Crystal	Space group	Method	Calculated bandgap energy [eV]
BaInAlTe₄	#125	RS-DDH	1.71